DFT results

Within PET-OMAD-S (machine-learned potential), KRbNa2Cd2Te4 (C222) is found to have a Hill shear modulus of 6.48 GPa, an E_Hill of 17.28 GPa, a maximum zone-centre phonon frequency ω_max of the modelled cell of 217.6 cm-1, a ν_VRH of 0.334, a longitudinal sound velocity v_l (polycrystalline) of 2.391 km/s and a transverse wave speed c_T in a polycrystalline solid of 1.194 km/s.
TiIrPtFe (Pmmm) was studied in PET-OMat-S (machine-learned potential), where its Hill shear modulus equals 114.0 GPa, its E_Hill equals 269.0 GPa, its ν_VRH equals 0.180, its longitudinal sound velocity v_l (polycrystalline) equals 4.491 km/s, its transverse wave speed c_T in a polycrystalline solid equals 2.807 km/s and its elastic Debye temperature θ_D equals 381.2 K.
Within PET-OMat-S (machine-learned potential), ScSbFe2O6 (R3) (remark: not the ground state) is found to have a Hill shear modulus of 69.55 GPa, an E_Hill of 182.3 GPa, an elastic stiffness constant C11 of 268.8 GPa, an elastic stiffness constant C12 of 128.7 GPa, an elastic stiffness constant C13 of 108.8 GPa and an elastic stiffness constant C33 of 224.6 GPa.
Within SevenNet-l3i5+D3(BJ) (machine-learned potential), ordered InP0.2As0.8 (I-4m2) is found to have a Hill shear modulus of 22.62 GPa, an E_Hill of 59.74 GPa, an elastic stiffness constant C11 of 87.90 GPa, an elastic stiffness constant C12 of 32.31 GPa, an elastic stiffness constant C13 of 44.54 GPa and an elastic stiffness constant C33 of 81.36 GPa.
ordered Ge0.2Si0.8 (C2/m) was studied in PET-OMAD-S (machine-learned potential), where its Hill shear modulus equals 48.20 GPa, its E_Hill equals 121.2 GPa, its ν_VRH equals 0.257, its empirical Vickers hardness estimate equals 7.278 GPa, its longitudinal sound velocity v_l (polycrystalline) equals 7.014 km/s and its transverse wave speed c_T in a polycrystalline solid equals 4.009 km/s. Experiment gives Ge0.2Si0.8 (alloy, Fd-3m) a Young's modulus of 141 GPa (polycrystal, n-type, spark plasma sintered, nanoindentation), a Poisson's ratio of 0.235 (polycrystal, n-type, ball milled and hot pressed) and a nanoindentation hardness of 13.7 GPa (polycrystal, n-type, ball milled, spark plasma sintered).
Al2B3N4P (Imm2) was studied in PBEsol, where its Hill shear modulus equals 173.7 GPa, its E_Hill equals 418.7 GPa, its ν_VRH equals 0.205, its empirical Vickers hardness estimate equals 26.23 GPa and its longitudinal sound velocity v_l (polycrystalline) equals 11.93 km/s.
Within MACE-MPA-0 (machine-learned potential), AlNb4C2As (P-6m2) is found to have a Hill shear modulus of 90.04 GPa, an E_Hill of 229.8 GPa, an elastic stiffness constant C11 of 279.0 GPa, an elastic stiffness constant C12 of 106.5 GPa, an elastic stiffness constant C13 of 124.7 GPa and an elastic stiffness constant C33 of 269.9 GPa.
AlCuSeS (Pm) was studied in PBEsol, where its Hill shear modulus equals 7.04 GPa, its E_Hill equals 18.00 GPa, its maximum zone-centre phonon frequency ω_max of the modelled cell equals 478.4 cm-1, its E_mix (ref. CuAlSe2 and CuAlS2, both P42/m) equals 0.489 meV atom⁻¹, its ν_VRH equals 0.279 and its longitudinal sound velocity v_l (polycrystalline) equals 2.543 km/s.
Bi2SO6 (C2/c) was studied in MACE-MPA-0+D3(BJ) (machine-learned potential), where its Hill shear modulus equals 42.69 GPa, its E_Hill equals 115.7 GPa, its ν_VRH equals 0.355, its longitudinal sound velocity v_l (polycrystalline) equals 4.926 km/s, its transverse wave speed c_T in a polycrystalline solid equals 2.334 km/s and its elastic Debye temperature θ_D equals 333.7 K.
Within PET-OMAD-S (machine-learned potential), ordered In0.6Ga0.4Sb (I-4m2) is found to have a Hill shear modulus of 22.42 GPa, an E_Hill of 57.53 GPa, an elastic stiffness constant C11 of 78.70 GPa, an elastic stiffness constant C12 of 20.35 GPa, an elastic stiffness constant C13 of 34.32 GPa and an elastic stiffness constant C33 of 63.01 GPa.
Bi2SnZn (I-42d) was studied in HISS, where its Hill shear modulus equals 22.96 GPa, its E_Hill equals 58.43 GPa, its elastic stiffness constant C11 equals 62.30 GPa, its elastic stiffness constant C12 equals 32.94 GPa, its elastic stiffness constant C13 equals 32.42 GPa and its elastic stiffness constant C33 equals 64.67 GPa.
RuTi5 (P4/mmm) was studied in PET-OMat-S (machine-learned potential), where its Hill shear modulus equals 48.80 GPa, its E_Hill equals 128.9 GPa, its elastic stiffness constant C11 equals 215.5 GPa, its elastic stiffness constant C12 equals 70.05 GPa, its elastic stiffness constant C13 equals 93.08 GPa and its elastic stiffness constant C33 equals 145.6 GPa.